First-principles data

Crystal, Symmetry, Method, Remark, Final-state energy for H2O dissociation onto adjacent sites (r2SCAN) [eV]
Nb2Ta2C3(31-1) surface, C2/m, DFT-r2SCAN, "on (31−1), next to Nb and Ta", -1.90